Crystal & Symmetry & System & Functional & Result \\
\hline
La$_{2}$Cu$_{3}$MnGe$_{4}$ & P$\bar{4}$m2 & - & PBEsol & density of states within about 0.4 eV of the Fermi level 0.440 states/eV per atom; spin polarisation near the Fermi level -12.36 %; largest spin moment on one atom 3.345 μB \\
Ti$_{8}$Al$_{7}$Ge & Fmmm & middle pair & HISS & density of states within about 0.4 eV of the Fermi level 0.474 states/eV per atom \\